Computed values

Al$_8$PtCoRh$_4$Ru$_2$ (I4mm, tetragonal)
functional: DFT-PBEsol
volume: 13 Å³ per atom

ordered ZnSi$_{0.5}$Ge$_{0.5}$N$_2$ (P2$_1$, monoclinic)
functional: DFT-PBE
volume: 12 Å³ per atom

AlScGaInO$_6$ (Cm, monoclinic)
functional: DFT-PBE
volume: 12 Å³ per atom

Mg2CdPr (Fm-3m)
functional: SCAN
volume: 24 Å³ per atom

Al2SnSiO7 (Cm)
functional: MACE-MPA-0 (machine-learned potential)
volume: 12 Å³ per atom

ordered ScAuSn$_{0.25}$Ge$_{0.75}$ (P$\bar{4}$3m, cubic)
functional: SCAN
volume: 20 Å³ per atom

WTiN (P3m1, trigonal)
functional: PET-MAD-S 1.6 (machine-learned potential)
volume: 12 Å³ per atom

ordered In$_{0.5}$Al$_{0.25}$Ga$_{0.25}$P$_{0.75}$As$_{0.25}$ (Cm, monoclinic)
functional: PBE+D3(BJ)-ATM
volume: 23 Å³ per atom